Calculated properties

Crystal	Space group	System	Theory	Result
FeCo$_{2}$Zn	Fm-3m	-	BEEF-vdW	bulk modulus 163 GPa
C$_{4}$H$_{6}$Cl$_{10}$Si$_{4}$	P-1	-	r²SCAN+rVV10	hole mass (harmonic mean over directions) 2.042 m_e
TiAsSe$_{4}$	P2/m	-	rev-vdW-DF2	volume 22.6 Å³ per atom
Ba$_{3}$Ga$_{4}$Ge$_{2}$	C2/m	+1.5% (001) biaxial strain	DFT (PBEsol)	density of states within about 0.2 eV of the Fermi level 0.453 states/eV per atom; energy relative to the unstrained cell 3.751 meV/atom; mean in-plane stress, positive in tension 1.412 GPa